First-principles data

Calculations on hexagonal Ta4ZnGeC2 (P-6m2) with r2SCAN yield a stiffness coefficient c11 of 303 GPa, a stiffness coefficient c12 of 131 GPa, a stiffness coefficient c13 of 168 GPa, a stiffness coefficient c33 of 273 GPa and a stiffness coefficient c44 of 147 GPa.

Calculations on wurtzite ZnS with r2SCAN yield a ⟨V_Bader⟩(Zn) of 13.1 Å^3 and a ⟨V_Bader⟩(S) of 26.1 Å^3.

Calculations on YAgZn4 (P6/mmm) with r2SCAN yield an ε′(633 nm) of -16 and an imaginary relative permittivity (2nk) at 633 nm of 11.

Calculations on rhombohedral Ba4Ag2In (R-3m) with r2SCAN yield a stiffness coefficient c11 of 32.4 GPa, a stiffness coefficient c12 of 13.8 GPa, a stiffness coefficient c13 of 10.6 GPa, a stiffness coefficient c33 of 34.1 GPa, a stiffness coefficient c44 of 12.5 GPa and a stiffness coefficient c14 of 1.8 GPa.

Calculations on Y5ScP6 (C2/m) with r2SCAN yield a stiffness coefficient c11 of 172 GPa, a stiffness coefficient c12 of 44.6 GPa, a stiffness coefficient c13 of 56.2 GPa, a stiffness coefficient c22 of 173 GPa, a stiffness coefficient c23 of 56.4 GPa and a stiffness coefficient c33 of 161 GPa.

With r2SCAN, we obtain for orthorhombic La4Rh8P9 (Cmcm) a reflectance at a wavelength of 450 nm of 44 %, a reflectance at a wavelength of 550 nm of 46 %, a reflectance at a wavelength of 633 nm of 47 % and a reflectance at a wavelength of 650 nm of 47 %.

With r2SCAN, we obtain for orthorhombic ScZr3Ir4 (Pmmm) a DOS at E_F with SOC of 0.74 per eV per atom and a SOC-corrected cohesive energy of 6.70 eV atom⁻¹.

With r2SCAN, we obtain for cubic ScMgCuGa (F-43m) a minimum magnesium–copper bond distance d_min of 2.80 Å, a minimum magnesium–gallium bond distance d_min of 2.80 Å and a minimum scandium–copper bond distance d_min of 2.80 Å.

With r2SCAN, we obtain for monoclinic Ca2ZrNbN4 (P2/m) a volume-specific absorption cross-section σ_abs/V of a small sphere in H₂O (400–700 nm) of 5.8 μm²/μm³ and a volume-specific absorption cross-section σ_abs/V of a small sphere in H₂O (700–1350 nm) of 21 μm²/μm³.

Calculations on tetragonal ScIn2Sn (P4/mmm) with r2SCAN (remark: metallic, and in good metals electrons carry most of the heat) yield a Pugh's ductility index (B/G) of 3.45, a longitudinal wave speed c_L of 3.58 km/s, a shear wave velocity of 1.64 km/s, an average sound velocity of 1.84 km/s, a θ_D of 192 K and a minimal lattice thermal conductivity (k_min) of 0.47 W m-1 K-1.

With r2SCAN+rVV10 shifted to the HSE06 gap, we obtain for RbLiSe (P4/nmm) a refractive index for 589 nm light polarised normal to the c axis of 2.07 and a c-axis refractive index at 589 nm of 2.08.

With r2SCAN, we obtain for orthorhombic Mg2AgGa3 (Fmmm) an ε′(633 nm) of -15 and an imaginary relative permittivity (2nk) at 633 nm of 37.

Calculations on tetragonal Ba3Bi2 (I-42d) with HSE06 yield a calculated band gap E_g of 0.3 eV.

Calculations on rhombohedral HgGa2Se2 (R-3m) with GW (G0W0@r2SCAN) yield a calculated band gap E_g of 2.2 eV.

With r2SCAN, we obtain for Hf4Fe7Si6 (Im-3m) an enthalpy of formation of -0.5 eV atom⁻¹.

Calculations on Sc5RhPt2 (Pbam) with r2SCAN yield a reflectance dip wavelength of 440 nm and a minimum reflectance of the dip of 39 %.

Calculations on SrRe2O8 (P-3m1) with r2SCAN+rVV10 yield a G-modulus of 11.0 GPa, an elastic modulus of 29.2 GPa, a Poisson's ratio of 0.33, a density of 5.40 g/cm3, a bulk modulus (K) of 23.5 GPa and a universal anisotropy index A^U of 73. Experiment gives SrRe2O8 (phase not stated) a density of 4.95 g/cm³.

Calculations on Ra2AmSbO6 (R-3m) with r2SCAN yield an occupation n_5p per Sb atom of 1.1, a VBM-referenced center of mass of the occupied Sb 5p partial DOS of -6.17 eV, an occupation n_2p per O atom of 5.1 and a VBM-referenced center of mass of the occupied O 2p partial DOS of -3.89 eV.

With r2SCAN+rVV10, we obtain for monoclinic AuBiSb (C2) an occupation n_5d per Au atom of 9.6, a DOS-weighted average of E − E_F over occupied Au 5d states of -4.69 eV, an occupation n_6s per Bi atom of 1.9, a DOS-weighted average of E − E_F over occupied Bi 6s states of -11.10 eV, an occupation n_6p per Bi atom of 3.2 and a DOS-weighted average of E − E_F over occupied Bi 6p states of -3.05 eV.

Calculations on tetragonal Sr2MgAu3Sb4 (P-4m2) with r2SCAN+rVV10 yield a (ρλ)_max (worst transport axis) of 382 ×10⁻¹⁶ Ω m².

Calculations on hexagonal RaThN2 (P6_3/mmc) with r2SCAN yield an electron effective mass m_n* (density of states) of 0.95 m_e, an effective conduction band density of states (300 K) of 2.3e+19 cm^-3, an energy separation to the next conduction band of 0.97 eV, a hole effective mass m_p* of 0.82 m_e, a DOS effective mass m*_DOS (holes) of 1.2 m_e and an effective valence band density of states (300 K) of 3.5e+19 cm^-3.

With r2SCAN, we obtain for monoclinic Sc2PdGa2 (C2/m) an interband part of Im ε(ω) at a photon energy of 3 eV of 10 and an interband part of Im ε(ω) at a photon energy of 5 eV of 10.

With r2SCAN+rVV10, we obtain for rhombohedral Rb2K2HgP2 (R-3m) an EFG V_zz (Rb) of 0.60 ×10²¹ V/m², an electric field gradient asymmetry η at the rubidium nucleus of 0.00, a Rb quadrupolar coupling constant C_Q (absolute value) of 1.93 MHz, a highest pure quadrupole resonance frequency of rubidium of 0.965 MHz, an EFG V_zz (K) of 3.16 ×10²¹ V/m² and an electric field gradient asymmetry η at the potassium nucleus of 0.00.

Calculations on tetragonal CaPb2Cl6 (P4_2/mnm) with r2SCAN+rVV10 yield an electron effective mass m_n* (density of states) of 4.5 m_e, an effective conduction band density of states (300 K) of 2.4e+20 cm^-3, an energy separation to the next conduction band of 0.00 eV, a hole effective mass m_p* of 1.6 m_e, a DOS effective mass m*_DOS (holes) of 1.9 m_e and an effective valence band density of states (300 K) of 6.8e+19 cm^-3.